First-principles data

Crystal & Space group & Case & Theory & Remark & Result \\
\hline
gaseous 1-methoxy-2-methyl-2-propanol (Hmmp) & - & C atom (bonded to 3 H and C; one of 2 alike), isolated molecule & r2SCAN on r2SCAN+rVV10 geometries & - & C Bader charge (ground state) 0.01 e; Bader charge on C in the core-hole state, including the charge of the hole -1.12 e; max–min spread in initial-state C 1s chemical shifts among like atoms 0.12 eV \\
dissociation of adsorbed CH3CH2CH2CH2 into adsorbed CH3CH2CH2CH and H on the Al/Rh-terminated RhAl(110) surface & - & - & r2SCAN+rVV10//rev-vdW-DF2 & not checked against measurements & energy change of the surface reaction, each species adsorbed on its own 0.16 eV \\
CH3OH/δ-Ni2Si(100) (Ni-terminated, axes b < a < c) & - & - & rev-vdW-DF2 & - & change in zero-point energy upon adsorption 0.06 eV; q_Bader(ads) 0.05 e; adsorption-induced work function change at a coverage of one adsorbate per 1.05 nm² -0.83 eV; highest adsorbate normal-mode frequency (harmonic approximation) 3635 cm^-1 \\
CH3NH2* dissociation to CH3* and NH2* on the silicon-terminated (021) surface of C49-phase TiSi2 (a < c < b setting) & - & - & harmonic transition-state theory on RPBE//rev-vdW-DF2 & - & log10 of the forward rate coefficient in s⁻¹ at 200 °C -1.1; log10 of the forward rate coefficient in s⁻¹ at 300 °C 1.5; log10 of the forward rate coefficient in s⁻¹ at 400 °C 3.4; common logarithm of the rate constant of the back reaction in s⁻¹ per site, at 300 °C and unit coverages -10.1; log10 of the reactive sticking coefficient at 300 °C -11.0 \\
reaction Hf(OH)3(g) + e⁻ → Hf(OH)2⁺(g) + OH(g) + 2e⁻ & - & - & PBE0-D3(BJ)//ωB97X-D3(BJ) & not checked against measurements & thermodynamic threshold energy at 0 K 11.85 eV \\
clean W(110) & - & bis(cyclopentadienyl)ruthenium adsorbed, 1.13 nm² cell & transition-state theory on optB88-vdW//r2SCAN+rVV10 & not checked against measurements; crowded by its periodic images; the adsorbed molecule has a nearly broken bond & E_a(molecular desorption, 250 °C) in the Arrhenius rate law 2.86 eV; log10 of the molecular desorption rate constant in s⁻¹ at 150 °C -16.0; log10 of the molecular desorption rate constant in s⁻¹ at 250 °C -9.5; log10 of the molecular desorption rate constant in s⁻¹ at 350 °C -5.1; log10 of the molecular desorption rate constant in s⁻¹ at 450 °C -2.0 \\
intermediate formed when CuI undergoes gas-phase ligand exchange with Zn(C2H5)2 to yield Cu(C2H5) and Zn(C2H5)I & - & singlet, with both the old and the new bonds, off the path & r2SCAN-D4//ωB97X-D3(BJ) & not checked against measurements & enthalpy change from the free reactants at 298 K -139.7 kJ mol⁻¹ \\
gas-phase reaction IrBr4 → IrBr3 + Br & - & - & ωB97M-V//PBE0-D3(BJ) & not checked against measurements; unsure, as CCSD(T) disagrees; a ground state's spin is unsure & reaction enthalpy for bond cleavage at 298 K 161.8 kJ mol⁻¹; Δ_rG (298 K, 1 bar) 123 kJ mol⁻¹; Δ_rG (500 K, 1 bar) 95 kJ mol⁻¹; Δ_rG (700 K, 1 bar) 67 kJ mol⁻¹ \\
a-InGaZnO4 at a low density of 5.24 g/cm³ & - & O atom (neighbours Zn at 1.93 Å (which has 3 O), In at 2.11 Å (5 O), In at 2.14 Å (5 O); 3.42 Å from the defect) at an O vacancy (charge +2; the missing O was bonded to 2 Ga and 1 Zn; nearest metals Ga at 2.2 Å, Zn at 2.3 Å, Ga at 2.6 Å, Zn at 3.0 Å and Ga at 3.3 Å) & r2SCAN meta-GGA & such values missed their lab check; a learned potential made the glass; the structure isn't a minimum in HSE06; includes a lasting rearrangement of the glass & ¹⁷O C_Q 5.09 MHz; asymmetry parameter η of the electric field gradient tensor 0.28 \\
reaction Ru(C2H5)Cp(CO)2* + O* → Ru(cyclo[CCHCHCHCH])(C2H5)(CO)2* + OH* on Ru(0001) precovered with 7.5 O per nm² & - & 1.59 nm² cell & harmonic transition-state theory on RPBE//rev-vdW-DF2 & an adsorbed state may be short-lived; a lower minimum lies just before the saddle; may be too fast, as any rise to the separated fragments isn't counted & 200 °C forward rate constant per site at unit coverages, log10(k/s⁻¹) 8.9; 300 °C forward rate constant per site at unit coverages, log10(k/s⁻¹) 9.7; 400 °C forward rate constant per site at unit coverages, log10(k/s⁻¹) 10.2 \\
Si–N bond cleavage in SiH3–NHSiH3 (cluster model of H-rich nitride or polysilazane) by HF in aqueous solution & - & 3 further explicit waters, etchant at 1 mol/L, associative path & ωB97M-V/C-PCM//B3LYP-D4 & this method missed its lab check; the change with temperature is unreliable; ωB97M-V's Si-N barriers are far below those from measured etch rates & log₁₀(k_TST/s⁻¹) per bond (80 °C, [etchant] = 1 M) 1.9 \\
the reaction CH4* → CH3* + H* on Si-terminated NbSi2(10-12) & - & - & optB88-vdW//rev-vdW-DF2 & not checked against measurements & energy change of the surface reaction, each species adsorbed on its own -0.32 eV \\
wurtzite AlN with La on 8.33% of the cation sites, with the dopants confined to every second basal plane & - & stress-free, Al44La4N48 cell & HSE06 hybrid DFT & - & stiffened longitudinal acoustic velocity along c 10.01 km/s \\
tetragonal (P42/nmc) phase of ZrO2 doped with Gd on 6.25% of cation sites, with 1.56% of the O sites vacant for charge compensation & - & clamped to the polar phase's (111) plane at +2% biaxial strain, in its own lowest orientation, one quasi-random Zr30Gd2O63 cell & r2SCAN+rVV10 & the tetragonal cell is distorted, and is tetragonal only on average & mean net Bader charge of Gd 2.22 e; mean net Bader charge of Zr 2.69 e; mean net Bader charge of O -1.35 e \\
reaction Mo(acac)* + O* → Mo* + CH3C(O)2CHC(CH3)O* on Mo(110) & - & acac: acetylacetonate & rev-vdW-DF2 & this method missed its lab check; only an estimate, as no saddle converged & E_TS − E_IS, with the reactants adsorbed separately as the initial state 1.32 eV \\
a-InGaZnO (In:Ga:Zn = 1:3:6) & - & O atom (bonded to 1 Ga and 3 Zn; 3.79 Å from the defect) at interstitial H (charge -1; as a hydroxyl; nearest metals Zn at 2.4 Å, Zn at 2.4 Å, In at 2.6 Å, Zn at 2.7 Å and Zn at 2.7 Å) & r2SCAN meta-GGA & not checked against measurements; a learned potential made the glass; metals trap two of the electrons, and in HSE06 such forms are almost never as stable as charge +1; without the cell's charged background, about 0.2 eV higher per unit of positive charge; with the core hole its sign may differ & initial-state O 1s core-level shift (CLS) from the mean O binding energy in the defect-free film 0.49 eV; initial-state ΔBE(O 1s) vs. the same atom without the defect 0.40 eV \\
alpha-quartz SiO2 & P3221 & F on O's site next to Ge on Si's site, charge -1 & r2SCAN meta-GGA & such values missed their lab check & initial-state O 1s BE shift vs. pristine bulk (one atom at 3.4 Å from the defect center, lower-valued of 2 distinct environments there) -0.82 eV; initial-state chemical shift of the oxygen 1s binding energy, referenced to the perfect lattice, for the atom with the higher value of 2 distinct kinds lying 3.4 Å from the centre of the defect -0.75 eV; initial-state O 1s core-level binding energy shift relative to the pristine crystal for an atom 3.5 Å from the defect center -0.90 eV; initial-state O 1s core-level binding energy shift relative to the pristine crystal for an atom 4.1 Å from the defect center -0.75 eV \\
wurtzite CoO(0001) with 5.7 bridging OH per nm² (a model of native cobalt oxide) & - & full inhibitor layer of butylphosphonic acid (bound by BuPO3H2 → PC4H10O3* + H*), 1.40 nm² cell, 2.8 molecules per nm² & r2SCAN+rVV10 & this method missed its lab check on layers' densities and losses; some protons have moved & reaction energy per molecule, averaged over the layer -3.17 eV \\
the gas-phase dissociation C5F12⁺ → CF3CF2CFCF2CF3⁺ (rearranged) + F & - & parent molecule: perfluoropentane & ωB97M-V//ωB97X-D3(BJ) & not checked against measurements & 0 K dissociation energy 2.26 eV \\
α-Ga2O3 & #167 & N(O) defect, charge -1, no free-carrier scattering, 1e20 defects/cm³, averaged over directions & HSE06 (partly with r2SCAN force constants) + T-matrix and Boltzmann transport & the same calculation in r2SCAN missed its lab check on dopants that give free carriers & lattice thermal conductivity at 300 K with defect scattering from the mass difference only 14.7 W m-1 K-1 \\
Si(110) with a monolayer of H (one on each outermost Si atom) & - & etch step (*Si)(*SiH)SiF2 + H2O(g) → (*SiH)SiF2(OH) + *SiH (H2O breaking the Si-Si back bond; once the site has reacted with 1 HF), 1.25 nm² cell & r2SCAN+rVV10 & - & newly formed Si–O bond distance in the product state 1.62 Å; newly formed Si–H bond distance in the product state 1.49 Å \\
dissociation of adsorbed Al(C2H5)F2 into adsorbed Al(C2H5)F and F on the Al/Co-terminated CoAl(110) surface & - & - & harmonic transition-state theory on r2SCAN+rVV10//rev-vdW-DF2 & the same calculation in rev-vdW-DF2 missed its lab check on barriers; the slab's lower magnetic state isn't used & log10 of the forward rate coefficient in s⁻¹ at 200 °C 8.0; log10 of the forward rate coefficient in s⁻¹ at 300 °C 8.9; log10 of the forward rate coefficient in s⁻¹ at 400 °C 9.5; common logarithm of the rate constant of the back reaction in s⁻¹ per site, at 300 °C and unit coverages 12.2; log10 of the reactive sticking coefficient at 300 °C 0.0 \\
Os & #194 & unsupported (11-20) film with a thickness of 1.78 nm, made, 13 atomic layers, 300 K, current along [1-100] & PBEsol + non-self-consistent spin-orbit coupling on rescaled r2SCAN geometries & not checked against measurements; the relaxation wasn't fully converged; functionals differ widely on its moments & ballistic electrical conductance per unit transverse length 11.2 G₀/nm; ballistic conductance per unit cross-sectional area 0.491 ×10¹⁵ S/m²; (G_bal/A)/(G_bal/A)_bulk 0.450; bulk-normalized conductivity (CRTA, same τ as bulk) 0.131 \\
CH3NH2 on Ni(111) & - & - & r2SCAN+rVV10//rev-vdW-DF2 & the same calculation in rev-vdW-DF2 missed its lab check & adsorption energy E_ads (negative = bound) -1.24 eV; formation energy (gas-phase references: CH4, NH3, H2) -0.10 eV \\